compound, space group, system, method, remark, result
Si2N2O, Cmc21, "O on N's site next to a vacancy of Si, charge 0, spin 1/2, about C1 symmetry, nucleus: N with 1 N at 1.39 Å and 2 Si at 1.85 to 1.93 Å, with the most spin", PBEsol on HSE06 geometries, -, ¹⁴N isotropic hyperfine coupling constant 15.1 MHz; ¹⁴N anisotropic hyperfine constant b (A∥ = a + 2b) 25.1 MHz; ¹⁴N nuclear quadrupole coupling constant 3.83 MHz; local spin population from Voronoi analysis 0.481 electrons
"hydrogen-terminated silicon (100)-(2×1) with singly capped dimer atoms, modified by adding 0.8 × 10¹⁴ cm⁻² of HF", -, "recoil ejection of F from the surface, PKA: outermost F with 1 F–Si bond to the surface, direction: outward normal, cell: 1.18 nm², temperature: 0 K", PBEsol on r²SCAN geometries, the same calculation in r2SCAN missed its lab check on differences between elements' cohesive energies, rigid dissociation energy for loss of neutral F (no atoms relaxed) 6.33 eV
gas-phase dissociative electron attachment e⁻ + SnCp → Sn + Cp⁻, -, -, r²SCAN-D4//ωB97X-D3(BJ), not checked against measurements; an atom's spin-orbit lowering may be too small, thermodynamic threshold energy at 0 K 0.66 eV
solid W(C4H6)(CO)4 (C4H6 has SMILES C=CC=C), -, "molecular crystal, SG P-1, 2 f.u./primitive cell, hypothetical packing modeled on the Cr analog", r²SCAN-D4//rev-vdW-DF2, "the same calculation in rev-vdW-DF2 missed its lab check on differences between like compounds; melting and decomposition are ignored; this method overstates metal-organics' vapor pressures, on average over tenfold", log10 of the 0 °C saturation vapor pressure in Pa 0.6; log10 of the 25 °C saturation vapor pressure in Pa 1.8; log10 of the 50 °C saturation vapor pressure in Pa 2.9; log10 of the 100 °C saturation vapor pressure in Pa 4.6; temperature at which the vapour pressure of the solid reaches 1 Torr 304 K
reactant complex of the gas-phase ligand exchange Al(CH3CH(CH3)O)(CH3)2 + BH3 → AlH(CH3)2 + BH2OCH(CH3)2, -, spin-zero state, ωB97X-D3(BJ), -, r(Al–O) of the scissile bond 1.69 angstrom; aluminum-oxygen bond order from Mayer analysis for the bond that the reaction breaks 1.21; r(B–H) of the scissile bond 1.29 angstrom; boron-hydrogen bond order from Mayer analysis for the bond that the reaction breaks 0.53; Al–H distance (bond formed in the reaction) 1.73 angstrom; Mayer bond order of the new Al–H bond made by the reaction 0.43
a-Al2O3 slab with 7.2 surface OH per nm², -, "reaction [C2H5S2]* + MoO2Cl2 → Cl* + [C2H5S2]MoO2Cl at a full inhibitor layer of 1,2-ethanedithiol (bound by ethanedithiol + OH* → C2H5S2* + H2O; 2.7 per nm²), surface cell area 1.11 nm²", ωB97M-V//r²SCAN+rVV10, not checked against measurements; one patch of a glass that a learned potential made; the separated products may be too high; the slab has a lower form, "reaction energy including product desorption, relative to the separated reactants -0.07 eV"
rutile TiO2 supercell (8 formula units) containing 1 interstitial H plus 1 Al substituting for Ti, -, "most energetically favorable configuration examined, (110) film epitaxially constrained to the MoO2 lattice, symmetry P1", r²SCAN+rVV10, not checked against measurements, O character of the VBM 0.94; Ti character of the VBM 0.06; CBM Ti fraction 0.91; CBM O fraction 0.08
reduced-density amorphous InGaZnO4 (ρ = 4.75 g cm⁻³), -, "O atom (bonded to 3 In and 1 Zn; 2.37 Å from the defect) at interstitial H (charge -1; as H on metal; nearest metals Zn at 1.7 Å, In at 2.2 Å, In at 2.2 Å, Ga at 2.9 Å and In at 3.3 Å)", DFT-r2SCAN, "not checked against measurements; a learned potential made the glass; usually not the lowest form at this charge; includes a lasting rearrangement of the glass; without the cell's charged background, about 0.2 eV higher per unit of positive charge; with the core hole its sign may differ", "initial-state oxygen 1s core-electron binding energy minus its mean value in the film without defects 0.02 eV; O 1s binding energy shift in the initial-state approximation, relative to the same atom without the defect -0.32 eV"
"SiOCH model surface of methylated a-SiO2 (2.8 Si-CH3/nm², 1.4 OH/nm²)", -, "RuO4 adsorbed on a full inhibitor layer of bis(dimethylamino)dimethylsilane (bound by SiMe2(NMe2)2 + H* → SiC4H12N* + C2H7N; 0.7 per nm²), 1.45 nm² slab cell, gas phase at 10 Pa", transition-state theory on optB88-vdW//r²SCAN+rVV10, not checked against measurements; one patch of a glass that a learned potential made; the slab may have a lower form; with estimated vibrations, "log10(equilibrium coverage) of the molecularly adsorbed species at 250 °C, as a fraction of sites and with reactions neglected -6.3"
Pt3Si, Pnma, "r2SCAN structure, axes c < a < b", r²SCAN + SOC, -, average carrier speed at the Fermi level 3.99 ×10⁵ m/s
Al(acac)(CH3)2 adsorbed on Al-terminated RuAl(100), -, acac: acetylacetonate, optB88-vdW//rev-vdW-DF2, the same calculation in rev-vdW-DF2 missed its lab check on binding energies, harmonic Gibbs free energy of adsorption at 10 Pa and 200 °C -1.24 eV; harmonic Gibbs free energy of adsorption at 10 Pa and 300 °C -0.91 eV; harmonic Gibbs free energy of adsorption at 10 Pa and 400 °C -0.58 eV
free-standing 1T-PtSe2 monolayer with H at the Se site, -, -, r²SCAN+rVV10, -, most stable charge state for EF at midgap 0.00 e
bare wurtzite ZnO(10-10), -, "C atom (in C2H6N; bonded to 3 H and N; one of 2 alike) of the adsorbed product of the step SiMe3(NMe2) → SiMe3* + NMe2*, coverage 0.75 per nm²", PBEsol ΔSCF on r²SCAN+rVV10 geometries, "its lab check passed, but had no case like this; the product may have lower forms", "C 1s binding energy (referenced to the vacuum level of the adsorbate-free surface, calibrated to one measured line) 290.03 eV"
LiMgAuSn, F-43m, r2SCAN-relaxed structure, LAK, the lattice has imaginary phonons at 295 K in one or more functionals, ρλ at constant λ 32.7 ×10⁻¹⁶ Ω m²
PtSi, Pnma, "freestanding 0.56-nm-thick (100)-oriented thin film, 8 atomic planes, Si termination top and bottom, bulk-truncated d12(Si–Pt) = 0.96 Å, 300 K, I ∥ [010]", PBEsol on rescaled r²SCAN geometries, not checked against measurements, ballistic electrical conductance per unit transverse length 5.70 G₀/nm; ballistic Landauer conductance per cross-sectional area G/A 0.790 ×10¹⁵ S/m²; ballistic conductance per unit area normalised by its bulk value 1.82; fraction of bulk conductivity at the same constant scattering time 1.44
gas-phase dissociative ionization e⁻ + SiMe(NMe2)2 → SiMe(NMe2) + NMe2⁺ + 2 e⁻, -, -, CCSD(T)//ωB97X-D3(BJ), "not checked against measurements; a ground state's spin is unsure; the ion is taken intact, though it has a lower isomer", thermodynamic threshold energy at 0 K 11.17 eV
amorphous GaZnO_x (Ga/Zn = 1/1), -, "Zn atom (neighbours O at 1.93, 2.00 and 2.02 Å; H at 1.96 Å; nearest metal Ga at 2.92 Å; 1.96 Å from the defect) at an O vacancy holding one H (charge 0; as H on metal; the missing O was bonded to 2 Ga and 1 Zn; nearest metals Ga at 1.8 Å, Zn at 2.0 Å, Ga at 2.9 Å, Zn at 3.0 Å and Zn at 3.1 Å)", LAK on r²SCAN geometries, not checked against measurements; a learned potential made the glass; the isotropic part lacks core polarization; this form is never the stable one in HSE06, isotropic HFCC of ⁶⁷Zn 76.5 MHz; ⁶⁷Zn hyperfine coupling Axx (smallest-magnitude principal value) 68.0 MHz; principal ⁶⁷Zn HFCC (middle in magnitude) 74.7 MHz; ⁶⁷Zn hyperfine coupling Azz (largest-magnitude principal value) 86.8 MHz
oxygen vacancy complexed with 2 F in the vicinity of the interface of amorphous Al2O3 with bixbyite-type In2O3(001), -, "2.4 Å away from interface 1, within the bixbyite In2O3", HISS, one site in one model; shallow levels aren't counted, energetically favoured charge state throughout the energy gap of In2O3 in the bixbyite structure 0.00 e
"AlN(10-10) with NH2 on every surface Al and H on every surface N, one per atom", -, "reaction N-AlMe2* + NH3 + NH3 → N-AlMe(NH2)* + CH4 + NH3 (co-reactant's ligand exchange; following N-H* + AlMe3 → N-AlMe2* + CH4; the grafted Al is bonded to one N and one NH2 of the surface), 0.93 nm² supercell", r²SCAN+rVV10, -, "TS distance between the H and N atoms that become bonded 1.06 angstrom; TS distance between the H and C atoms that become bonded 1.53 angstrom; TS distance between the Al and N atoms that become bonded 1.87 angstrom; transition-state interatomic distance of the N–H bond broken in the reaction, smaller of two values 1.22 angstrom; R(N-H) in the transition-state geometry, longer of the two bonds broken 1.87 angstrom; TS bond length of the Al–C bond that is cleaved 2.24 angstrom"
gas-phase dissociative ionization e⁻ + EtCHO → CH3CH2CO + H⁺ + 2 e⁻, -, parent molecule: propanal, CCSD(T)//ωB97X-D3(BJ), -, thermodynamic threshold energy at 0 K 17.38 eV
gaseous CH3CH2CH2CH2CH3, -, partial pressure 10 Pa in 100 Pa of N2, unimolecular rate theory on ωB97M(2)//PBE0-D3(BJ), the same calculation in ωB97M-V missed its lab check on main-group rates; faster routes may be missing, "log10(k_max / s⁻¹) for total one-step unimolecular decomposition at 100 °C, with k_max an upper bound -31.4; log10(k_max / s⁻¹) for total one-step unimolecular decomposition at 200 °C, with k_max an upper bound -20.3; log10(k_max / s⁻¹) for total one-step unimolecular decomposition at 300 °C, with k_max an upper bound -13.0; log10(k_max / s⁻¹) for total one-step unimolecular decomposition at 400 °C, with k_max an upper bound -8.0; lower bound on the temperature at which the total one-step unimolecular decomposition rate reaches 0.01 s⁻¹ 575 °C"
a shorted capacitor of wurtzite Al0.67Sc0.33N (0001) between Ti-ended TiN(111) electrodes, -, "8 cation planes thick, ordered alloy with zigzag chains of the rarer cation, at +1% biaxial strain, rock-salt TiN strained to fit the film, abrupt single-domain model", r²SCAN+rVV10, this method missed its lab check; includes any change in the interface's bonding, "ΔφBn on switching P from pointing toward the electrode to pointing away from it -1.04 eV; change in electron barrier height on polarisation reversal (away from the electrode minus towards it, rescaled to a thick film) -0.94 eV; effective screening length λ_eff -0.042 angstrom"
clean tungsten (110) surface, -, "full inhibitor layer of 2,2,6,6-tetramethyl-3,5-heptanedione (enol) (bound by Hthd → C11H19O2* + ½ H2), supercell area 1.48 nm², surface density 1.3 molecules per nm²", rev-vdW-DF2//r²SCAN+rVV10, r2SCAN+rVV10 missed its lab check on layers' densities and losses; this form may be reached only by further steps, mean ΔEr per molecule -3.22 eV; reaction energy for refilling the vacancy left by the most weakly bound molecule -3.24 eV
hydrogenated amorphous SiC with 42 atomic percent hydrogen (simulated as Si40C44H60), -, "reaction Si-Si + HF → Si-F + H-Si of one molecule with one Si-Si bond, min. found across such bonds", rev-vdW-DF2 on r²SCAN+rVV10 geometries, the same calculation in r2SCAN+rVV10 missed its lab check on reaction energies; the glass is a bond-switching model, "ΔE_rxn (vs. free molecule + empty glass, negative = favourable) -1.85 eV"